Computed values

C on O's site with added H near the interface of amorphous SiO2 on amorphous InGaZnO4 (model 2), distance from interface 1 into the amorphous InGaZnO4: 1.9 Å / HISS (remark: one site in one model; a metastable level in HSE06; the same calculation in HSE06 missed its lab check) / E(+2/+1) − E_V, with E_V of amorphous InGaZnO4 1.93 eV
interstitial O near the interface of amorphous HfO2 on amorphous InGaZnO4, 1.1 Å into the amorphous HfO2 from interface 2, bonded to 1 Hf + 1 O + 1 Zn at charge +2, bonded to 3 Hf at charge -2 / HISS (remark: one site in one model; a metastable level in HSE06; its depth differs with its charge; the same calculation in HSE06 missed its lab check) / E(+2/+1) − E_V, with E_V of amorphous InGaZnO4 1.98 eV / E(+1/0) − E_V, with E_V of amorphous InGaZnO4 1.31 eV
O vacancy with added S near the amorphous Al2O3/amorphous InGaZnO4 interface, distance from interface 1 into the amorphous InGaZnO4: 2.4 Å / TASK (remark: one site in one model; the glass itself may hold the carrier; the passivant doesn't stay bonded at the defect; includes a wider rearrangement of the stack; an unsure charge correction; the same calculation in HSE06 missed its lab check) / E(+6/0) − E_V, with E_V of amorphous InGaZnO4 0.85 eV